Computed values

formula; space group; functional; result
CuIn5Se8; P-42m, #111; r2SCAN+rVV10; centroid of the occupied Se 4p PDOS (E_VBM = 0) -3.00 eV
Rb2Ag2PuTe4; C2/m, #12; r2SCAN+rVV10; "centroid of the occupied Pu 5f PDOS (E_VBM = 0) -1.38 eV; Te 5s PDOS per atom integrated over occupied states 1.7; centroid of the occupied Te 5s PDOS (E_VBM = 0) -10.55 eV; Te 5p PDOS per atom integrated over occupied states 4.7; centroid of the occupied Te 5p PDOS (E_VBM = 0) -1.98 eV"
NaPtPaS3; Cmcm, #63; DFT (r2SCAN); centroid of the occupied S 3p PDOS (E_VBM = 0) -3.83 eV
CsAgCeBr6; P-31c; r2SCAN+rVV10; "centroid of the occupied Ce 4f PDOS (E_VBM = 0) -1.29 eV; Br 4p PDOS per atom integrated over occupied states 5.4; centroid of the occupied Br 4p PDOS (E_VBM = 0) -1.90 eV"
Li7SbAs4; C2/c; DFT (r2SCAN); centroid of the occupied As 4p PDOS (E_VBM = 0) -1.72 eV
K3InAs2; Ibam, #72; r2SCAN+rVV10; "centroid of the occupied As 4s PDOS (E_VBM = 0) -9.34 eV; As 4p PDOS per atom integrated over occupied states 4.3; centroid of the occupied As 4p PDOS (E_VBM = 0) -1.04 eV"
BaNd2CoS5; I4/mcm, #140; DFT (r2SCAN); centroid of the occupied S 3p PDOS (E_VBM = 0) -2.48 eV
K3NaTh2Se6; C2/m, #12; r2SCAN+rVV10; centroid of the occupied Se 4p PDOS (E_VBM = 0) -1.39 eV